* AlGa<sub>2</sub>ScN<sub>4</sub> [P-42m], C<sub>N</sub>, x_C = 25%: PBE0 (remark: doubtful) theoretical largest gap near E<sub>F</sub> 2.379 eV